Calculated properties

DFT (r2SCAN) gives the (101) Cu2SiSe4 surface in I-42m (film thickness 4.7 Å) a workfunction of 5.84 eV. r²SCAN+D3(BJ) predicts that a 2D sheet of Ca2In2S5 in P-3m1 (2-layer) has a hole effective mass (harmonic mean over directions) of 0.536 m₀. HISS gives La5Ru2Zn in Fmmm an average DOS within approximately ±0.4 eV of the Fermi level of 0.765 states/eV per atom. AM05 gives the Pt_Co defect (site 3 of 5) in Co5Pd4Ni in P3m1 (with 20% platinum) an average DOS within approximately ±0.4 eV of the Fermi level of 1.098 states/eV per atom, a spin polarization P close to the Fermi level of -59.42 %, a net spin magnetization integrated over the cell of 9.626 μ_B and a max. atomic spin moment m_s of 1.947 μ_B. DFT-PBEsol predicts that ErSeO3Cl in Pnma has a formation energy per atom of -1.99 eV per atom. hybrid DFT (HSE06) gives the Hg_Al defect in In2CrAlO6 in R3 (substitution level 1/4) (remark: doubtful: the run may have ended in a false, metastable or unconverged electronic or spin state) a computed maximum gap around the Fermi energy of 2.141 eV and a computed E_LUMO − E_HOMO of 0.000 eV. r²SCAN+D3(BJ) predicts that CaMgAl4 in F-43m has an average DOS within approximately ±0.4 eV of the Fermi level of 0.485 states/eV per atom. hybrid DFT (HSE06) predicts that Ni substituting for Ge (6-fold site) in titanite-type CaGe2O5 in C2/c (1 in 8) has a computed maximum gap around the Fermi energy of 2.437 eV and a computed E_LUMO − E_HOMO of 2.437 eV. DFT (LDA) gives the Zn_Sn defect in Rh3Sn in Pm-3m (with 25% zinc) an average DOS within approximately ±0.4 eV of the Fermi level of 1.158 states/eV per atom. MS2 predicts that the N_O defect (site 1 of 6) in Zr3HfO8 in Pmm2 (with 6.25% nitrogen) has a net spin magnetization integrated over the cell of 1 μ_B and a max. atomic spin moment m_s of 0.535 μ_B. DFT-PBEsol predicts that the v_Mg^× defect (next to 4 Gd and 4 Mg) in Mg3Gd in Fm-3m (32-atom simulation cell) (remark: not the ground state) has an average DOS within approximately ±0.4 eV of the Fermi level of 1.544 states/eV per atom, a spin polarization P close to the Fermi level of -64.14 % and a max. atomic spin moment m_s of 7.115 μ_B. DFT-PBEsol predicts that the (100) surface of HfGeO4 in P4/nbm (10.2 Å film) has a VBM depth below vacuum of 7.51 eV. r²SCAN+D4+SOC gives InGa3Se3S in Pm (remark: doubtful: it includes the strain energy of another functional's geometry) a formation energy per atom of -0.69 eV per atom. DFT (r2SCAN) predicts that the v_Nb^× defect (site 4 of 5) in Nb12InAl3 in Pmmm (32-atom supercell, referenced to the pure elements) has a defect formation enthalpy ΔH_f of 2.06 eV. vdW-DF3-opt2 predicts that Al3B3N3Sb2P in P31m has a volume per atom of 13.5 A^3/atom. DFT (r2SCAN) gives the C_B defect in Sc3TlB in R-3m (substitution level 1/7) an energy of substitution of -1.62 eV. PET-OMAD-S (machine-learned potential) gives the (0001) face of beryllium monoxide (BeO) in P63/m (film thickness 4.1 Å) a specific surface energy of 1.33 J m-2. DFT (r2SCAN) gives the Co_i^× defect in FeCoNi4S8 in I-4m2 (28-atom supercell, referenced to the pure elements) a defect formation enthalpy ΔH_f of 0.46 eV. HISS gives Ca2Sc2AlZn7 in P21 (middle one of the dopant pairs) (remark: doubtful: it includes the strain energy of another functional's geometry) a pair binding energy (negative = bound) of -0.026 eV. hybrid DFT (HSE06) gives SnPb3F12 in P4/mmm a volume per atom of 22.3 A^3/atom. hybrid DFT (HSE06) predicts that the v_In^× defect (site 4 of 5) in In5GaAs4Sb2 in Pmm2 (24-atom simulation cell) has a computed maximum gap around the Fermi energy of 0.238 eV and a computed E_LUMO − E_HOMO of 0.000 eV. DFT (r2SCAN) predicts that CaScAu4Al2 in R-3m has a cell parameter a of 4.527 Å and a unit-cell parameter c of 25.92 Å. DFT-PBEsol gives barium ruthenium trioxide (BaRuO3) in Imma a formation energy per atom of -1.90 eV per atom. hybrid DFT (HSE06) gives the Co_Al^× defect in CoAl2TeO8 in Cmmm (24-atom supercell, referenced to the pure elements) (remark: doubtful) a defect formation enthalpy ΔH_f of 4.91 eV. DFT (LDA) gives a (100)-cut slab of Mg2Ru2Sn (slab thickness of about 10 Å, indexed in the ordered cell, Mg atoms nearest the surface replaced with Cd) an average DOS within approximately ±0.2 eV of the Fermi level of 0.948 states/eV per atom and a max. atomic spin moment m_s of 0.000 μ_B. hybrid DFT (HSE06) predicts that the Se_S^× defect in Be2Zn4SSe5 in P3m1 (48-atom simulation cell) has a computed maximum gap around the Fermi energy of 2.908 eV and a computed E_LUMO − E_HOMO of 2.908 eV. DFT-PBEsol predicts that the Li_Ti defect (3-fold site) in ε-titanium(II) oxide (substitution level 1/18) has an average DOS within approximately ±0.4 eV of the Fermi level of 0.237 states/eV per atom. HSEsol gives the Zn_Mn defect in LaYMn4Si4 in P4/mmm (substitution level 1/12) an average DOS within approximately ±0.4 eV of the Fermi level of 0.286 states/eV per atom, a spin polarization P close to the Fermi level of -35.52 %, a net spin magnetization integrated over the cell of 43.44 μ_B and a max. atomic spin moment m_s of 4.073 μ_B. MACE-MPA-0 (machine-learned potential) predicts that the Ca_Te defect in β-tellurium(VI) oxide (substitution level 1/8) has an energy of substitution of 2.08 eV. DFT (r2SCAN) predicts that the Pb_Ga defect (next to 1 As and 3 P) in Ga6P2As3Sb in Pm (substitution level 1/12) has a cell parameter a of 7.019 Å, a b-axis length of 4.072 Å, a unit-cell parameter c of 9.966 Å, an average bond length at the dopant site (4 nearest neighbors) of 2.707 Å and a change in average atomic volume of 4.110 %. SevenNet-l3i5 (machine-learned potential) gives PbCuF4 in C2/m a frequency of the lowest Γ-point optical mode (negative values denote imaginary frequencies) of 72.00 cm⁻¹. TASK gives the Ge_Ga defect in GaAl5As6 in P-4m2 (substitution level 1/4) a computed maximum gap around the Fermi energy of 1.592 eV and a computed E_LUMO − E_HOMO of 0.000 eV.